Simulation summary

Ba₇Hf₄O₁₃(O₂)₂ (C2/c) by r²SCAN+rVV10 → area-weighted mean surface energy from the Wulff construction 0.89 J/m^2, fractional area of the dominant set of symmetry-equivalent faces on the Wulff polyhedron 56 %, flatness of the Wulff construction 2.3, elongation of the equilibrium crystal shape 1.04, sphericity of the equilibrium crystal shape 0.77, E_form (5 nm NP) -3.197 eV per atom
K2MgSiS4 (I-42m) by r²SCAN+rVV10 → area-weighted mean surface energy from the Wulff construction 0.44 J/m^2, fractional area of the dominant set of symmetry-equivalent faces on the Wulff polyhedron 53 %, flatness of the Wulff construction 1, elongation of the equilibrium crystal shape 2.11, sphericity of the equilibrium crystal shape 0.87, E_form (5 nm NP) -1.294 eV per atom
Hf₃Si₄Se₂ (I4/mmm) by r²SCAN+rVV10 → area-weighted mean surface energy from the Wulff construction 0.76 J/m^2, fractional area of the dominant set of symmetry-equivalent faces on the Wulff polyhedron 70 %, flatness of the Wulff construction 4.49, elongation of the equilibrium crystal shape 1, sphericity of the equilibrium crystal shape 0.64, E_form (5 nm NP) -0.733 eV per atom
Na₂ZnTiSe₄ (I-42m) by r²SCAN+rVV10 → area-weighted mean surface energy from the Wulff construction 0.35 J/m^2, fractional area of the dominant set of symmetry-equivalent faces on the Wulff polyhedron 38 %, flatness of the Wulff construction 1, elongation of the equilibrium crystal shape 2.09, sphericity of the equilibrium crystal shape 0.88, E_form (5 nm NP) -1.071 eV per atom
CsIr2O4 (P21/m) by r2SCAN → area-weighted mean surface energy from the Wulff construction 0.56 J/m^2, fractional area of the dominant set of symmetry-equivalent faces on the Wulff polyhedron 43 %, flatness of the Wulff construction 2.61, elongation of the equilibrium crystal shape 1.01, sphericity of the equilibrium crystal shape 0.79, E_form (5 nm NP) -0.937 eV per atom
Ta7W (Pm-3) by r²SCAN+rVV10 → area-weighted mean surface energy from the Wulff construction 3.02 J/m^2, fractional area of the dominant set of symmetry-equivalent faces on the Wulff polyhedron 32 %, flatness of the Wulff construction 1, elongation of the equilibrium crystal shape 1, sphericity of the equilibrium crystal shape 0.98, E_form (5 nm NP) 0.441 eV per atom
La₆VO₁₂ (R-3) by r2SCAN (remark: with most of the surface rearranged) → area-weighted mean surface energy from the Wulff construction 0.49 J/m^2, fractional area of the dominant set of symmetry-equivalent faces on the Wulff polyhedron 71 %, flatness of the Wulff construction 1, elongation of the equilibrium crystal shape 1.2, sphericity of the equilibrium crystal shape 0.88, E_form (5 nm NP) -3.282 eV per atom
ScInSe₂ (P6₃/mmc) by r²SCAN+rVV10 → area-weighted mean surface energy from the Wulff construction 0.39 J/m^2, fractional area of the dominant set of symmetry-equivalent faces on the Wulff polyhedron 50 %, flatness of the Wulff construction 1.97, elongation of the equilibrium crystal shape 1, sphericity of the equilibrium crystal shape 0.80, E_form (5 nm NP) -1.276 eV per atom
ordered Rb₂Te₀.₅Se₀.₅ (P2₁/m) by r²SCAN+rVV10 → area-weighted mean surface energy from the Wulff construction 0.28 J/m^2, fractional area of the dominant set of symmetry-equivalent faces on the Wulff polyhedron 24 %, flatness of the Wulff construction 1.03, elongation of the equilibrium crystal shape 1.09, sphericity of the equilibrium crystal shape 0.93, E_form (5 nm NP) -1.131 eV per atom
NbTeSe (P2₁/m) by rev-vdW-DF2 → area-weighted mean surface energy from the Wulff construction 0.48 J/m^2, fractional area of the dominant set of symmetry-equivalent faces on the Wulff polyhedron 37 %, flatness of the Wulff construction 2.03, elongation of the equilibrium crystal shape 1.09, sphericity of the equilibrium crystal shape 0.86, E_form (5 nm NP) -0.547 eV per atom
Zr₃Si (P4₂/n) by r2SCAN → area-weighted mean surface energy from the Wulff construction 1.91 J/m^2, fractional area of the dominant set of symmetry-equivalent faces on the Wulff polyhedron 24 %, flatness of the Wulff construction 1.03, elongation of the equilibrium crystal shape 1, sphericity of the equilibrium crystal shape 0.97, E_form (5 nm NP) -0.292 eV per atom
Cs2Hf9N12 (P21/c) by r²SCAN+rVV10 → area-weighted mean surface energy from the Wulff construction 0.89 J/m^2, fractional area of the dominant set of symmetry-equivalent faces on the Wulff polyhedron 65 %, flatness of the Wulff construction 3.91, elongation of the equilibrium crystal shape 1.08, sphericity of the equilibrium crystal shape 0.66, E_form (5 nm NP) -1.619 eV per atom
CsCu₁₅Sn₁₆ (P-3m1) by r²SCAN+rVV10 → area-weighted mean surface energy from the Wulff construction 0.69 J/m^2, fractional area of the dominant set of symmetry-equivalent faces on the Wulff polyhedron 51 %, flatness of the Wulff construction 1.94, elongation of the equilibrium crystal shape 1, sphericity of the equilibrium crystal shape 0.82, E_form (5 nm NP) 0.108 eV per atom
CsSc₁₂Te₁₅ (P-62m) by r²SCAN+rVV10 → area-weighted mean surface energy from the Wulff construction 0.36 J/m^2, fractional area of the dominant set of symmetry-equivalent faces on the Wulff polyhedron 62 %, flatness of the Wulff construction 3.08, elongation of the equilibrium crystal shape 1, sphericity of the equilibrium crystal shape 0.73, E_form (5 nm NP) -1.293 eV per atom
W₂Ir₇Tl (I4/mmm) by r2SCAN → area-weighted mean surface energy from the Wulff construction 0.75 J/m^2, fractional area of the dominant set of symmetry-equivalent faces on the Wulff polyhedron 79 %, flatness of the Wulff construction 7.61, elongation of the equilibrium crystal shape 1, sphericity of the equilibrium crystal shape 0.51, E_form (5 nm NP) 0.015 eV per atom
SbAs₃O₆ (P2₁2₁2₁) by r²SCAN+rVV10 → area-weighted mean surface energy from the Wulff construction 0.27 J/m^2, fractional area of the dominant set of symmetry-equivalent faces on the Wulff polyhedron 63 %, flatness of the Wulff construction 1.67, sphericity of the equilibrium crystal shape 0.80, E_form (5 nm NP) -1.264 eV per atom
CsBa₂LaPt₂Zn₂C₁₂ (P-3m1) by r²SCAN+rVV10 → area-weighted mean surface energy from the Wulff construction 0.84 J/m^2, fractional area of the dominant set of symmetry-equivalent faces on the Wulff polyhedron 66 %, flatness of the Wulff construction 3.94, elongation of the equilibrium crystal shape 1, sphericity of the equilibrium crystal shape 0.68, E_form (5 nm NP) -0.190 eV per atom
CsSc₂₀S₂₂ (Pmm2) by r²SCAN+rVV10 → area-weighted mean surface energy from the Wulff construction 0.55 J/m^2, fractional area of the dominant set of symmetry-equivalent faces on the Wulff polyhedron 63 %, flatness of the Wulff construction 3.08, elongation of the equilibrium crystal shape 1.02, sphericity of the equilibrium crystal shape 0.71, E_form (5 nm NP) -2.036 eV per atom
Cr4Sb2O9 (C2/c) by r²SCAN+U → area-weighted mean surface energy from the Wulff construction 0.92 J/m^2, fractional area of the dominant set of symmetry-equivalent faces on the Wulff polyhedron 44 %, flatness of the Wulff construction 1.79, elongation of the equilibrium crystal shape 1.06, sphericity of the equilibrium crystal shape 0.84, E_form (5 nm NP) -1.963 eV per atom
CsNaLi6Si8O20 (P-1) by r²SCAN+rVV10 → area-weighted mean surface energy from the Wulff construction 0.56 J/m^2, fractional area of the dominant set of symmetry-equivalent faces on the Wulff polyhedron 61 %, flatness of the Wulff construction 3.72, elongation of the equilibrium crystal shape 1.23, sphericity of the equilibrium crystal shape 0.65, E_form (5 nm NP) -2.731 eV per atom
K₂Zn₂₁Se₂₂ (P-4m2) by r²SCAN+rVV10 → area-weighted mean surface energy from the Wulff construction 0.37 J/m^2, fractional area of the dominant set of symmetry-equivalent faces on the Wulff polyhedron 54 %, flatness of the Wulff construction 2.47, elongation of the equilibrium crystal shape 1, sphericity of the equilibrium crystal shape 0.74, E_form (5 nm NP) -0.766 eV per atom
CsRbNa₂HfO₄ (Ima2) by r²SCAN+rVV10 → area-weighted mean surface energy from the Wulff construction 0.52 J/m^2, flatness of the Wulff construction 1.27
KSnAs (P-3m1), face: (0 0 1) by r²SCAN+rVV10 (remark: with most of the surface rearranged) → area-weighted mean surface energy from the Wulff construction 0.53 J/m^2, fractional area of the dominant set of symmetry-equivalent faces on the Wulff polyhedron 42 %, flatness of the Wulff construction 1.16, elongation of the equilibrium crystal shape 1, sphericity of the equilibrium crystal shape 0.96, E_form (5 nm NP) -0.353 eV per atom
BaBiO₃ (P2₁/c) by r2SCAN → area-weighted mean surface energy from the Wulff construction 0.49 J/m^2, fractional area of the dominant set of symmetry-equivalent faces on the Wulff polyhedron 25 %, flatness of the Wulff construction 1.11, elongation of the equilibrium crystal shape 1.1, sphericity of the equilibrium crystal shape 0.90, E_form (5 nm NP) -1.853 eV per atom